First-principles data

CsAu(N₃)₄ (space group No. 15) / r²SCAN / zz component of the Au electric-field-gradient tensor in its principal axis system 16.6 ×10²¹ V/m² / quadrupole asymmetry parameter for gold 0.12
lanthanum platinum copper germanide LaPtCuGe₂ (space group No. 119) / r²SCAN / zz component of the Pt electric-field-gradient tensor in its principal axis system -2.66 ×10²¹ V/m² / quadrupole asymmetry parameter for platinum 0.00
barium strontium titanium selenide BaSrTiSe₄ (space group No. 11), free carriers (electrons) / r²SCAN + spin-orbit coupling / maximum S²σ/τ at 900 K 16 ×10¹⁰ W/(m K² s)
europium osmium phosphide EuOs₂P₂ (space group No. 139) / r²SCAN+U / Curie transition temperature 32 K / molecular-field ordering temperature 38 K / Θ_CW 38 K / total magnon bandwidth W_mag 3.5 meV / D_sw 14 meV Å² / A_exch 0.43 pJ/m
rhombohedral GST124, holes / HSE06 + spin-orbit coupling / highest power factor normalised by the relaxation time at 300 K with a Seebeck coefficient of magnitude no less than 100 microvolts per K 16 ×10¹⁰ W/(m K² s)
calcium gold germanide CaAu₂Ge₂ (space group No. 139) / r²SCAN / zz component of the Au electric-field-gradient tensor in its principal axis system -3.76 ×10²¹ V/m² / quadrupole asymmetry parameter for gold 0.00
cesium silver chromium chloride Cs₂AgCrCl₆ (space group No. 225) / r²SCAN+U+rVV10 / average on-site plus induced spin moment μ_s per Cr 3 μ_B
intermetallic Zr₂Ni₉Cu (space group No. 123) / r²SCAN + spin-orbit coupling / magnetocrystalline anisotropy constant 0.16 MJ/m³ / MAE 0.15 meV per magnetic atom
nickel iridium oxide NiIrO₄ (space group No. 13) / r²SCAN+U / absolute value of the nuclear quadrupole coupling constant of iridium 95.5 MHz / Ir NQR frequency ν_NQR (highest line) 51.7 MHz
rubidium gold hydride Rb₃AuH (space group No. 11) / r²SCAN+rVV10 / total magnetic moment per atom 0.00 Bohr magnetons per atom
copper gallium telluride (CuGaTe₂) (space group No. 156) / HSE06 + spin-orbit coupling / Seebeck coefficient at zero doping and 300 K with 1/τ(E) ∝ DOS(E) -12 uV/K / Seebeck coefficient at zero doping and 600 K with 1/τ(E) ∝ DOS(E) -30 uV/K / Seebeck coefficient at zero doping and 900 K with 1/τ(E) ∝ DOS(E) -27 uV/K
intermetallic CsNaAu (space group No. 139) / r²SCAN / zz component of the Au electric-field-gradient tensor in its principal axis system -3.33 ×10²¹ V/m² / quadrupole asymmetry parameter for gold 0.00 / absolute value of the nuclear quadrupole coupling constant of gold 44.1 MHz / Au NQR frequency ν_NQR (highest line) 22.0 MHz
intermetallic Ba₅Sn₃ (space group No. 140), free carriers (electrons) / r²SCAN + spin-orbit coupling (remark: The undoped crystal's own electrons and holes change the coefficient by 10 μV/K or more up to 10²⁰ per cm³ at 300 K, up to 10²¹ at 600 K and up to 10²¹ at 900 K, and the second set's often at heavier doping and lower temperature too. Those values, of which some even have their sign reversed, hang on the overlap, and on giving electrons and holes the same relaxation time. r2SCAN can close a real gap. HSE06 gives these bands no gap) / maximum S²σ/τ at 900 K 3.4 ×10¹⁰ W/(m K² s)
FePt5Ag2 (space group I4/mmm) / r²SCAN + spin-orbit coupling / Fe orbital moment for magnetization along the c axis 0.052 μ_B / orbital magnetic moment of iron with spins along [110] 0.057 μ_B
calcium manganese phosphide CaMn₂P₂ (space group No. 164) / r²SCAN + spin-orbit coupling / Mn orbital moment for magnetization along the a axis 0.007 μ_B / local orbital moment on Mn with [0.50 1 −0.30] as the spin quantisation axis 0.007 μ_B
C₈H₁₀O₄ (space group No. 2) / r²SCAN+rVV10 shifted to the HSE06 gap / reciprocal dispersive power 11
I41md NbAs(001) on P-3m1 Ag2BaS2(10-11) / r²SCAN+rVV10 / shortest nearest-neighbour distance across the interface 2.75 Å / interface dipole (ID) 0.32 eV
AsSe (space group Pmma) / r²SCAN+rVV10 / visible light transmission (VLT) through a 10 nm film 53 %
2H delafossite silver aluminate, free carriers (electrons) / r²SCAN + spin-orbit coupling / thermopower at 600 K for a doping level of 1e+21 cm⁻³ -50 uV/K
intermetallic Co₂IrGa₃ (space group No. 123) / r²SCAN + spin-orbit coupling / Co orbital moment for magnetization along the a axis 0.031 μ_B
magnesium nickel iridium germanide Mg₂NiIr₃Ge₄ (space group No. 115) / r²SCAN / zz component of the Ni electric-field-gradient tensor in its principal axis system 0.16 ×10²¹ V/m²
Ba₄MgSi₂N₆ (space group No. 70), antisite Si on the Mg sublattice, at the allowed chemical potentials that minimize its formation energy / r²SCAN with HSE06 band edges (remark: further charges may be stable) / energy of formation for net charge +2 with the electron chemical potential at the VBM -0.64 eV
brookite titanium dioxide (space group No. 61), F dopant on an O site, Wyckoff site 8c, atomic coordinates 0.18, 0.51, 0.35 / DD-RSH-CAM (remark: further charges may be stable) / E_c − ε(1+/0) 0.52 eV
m-zirconia, complex of a Sr dopant on a Zr site and a N dopant on an O site / HSE06 (remark: N_O–Sr_Zr(0) is lower with its parts further apart) / binding energy of the complex for N(O)•• + Sr(Zr)′′ ⇌ (N(O)–Sr(Zr))× (positive means attraction) 1.33 eV